First-principles data

SrTiNi2Sb2 (R3m), neutral Sr vacancy, 24-atom cell, from the pure elements; vdW-DF-cx (remark: doubtful: it includes the strain energy of another functional's geometry); defect formation enthalpy ΔHf: 3.0 eV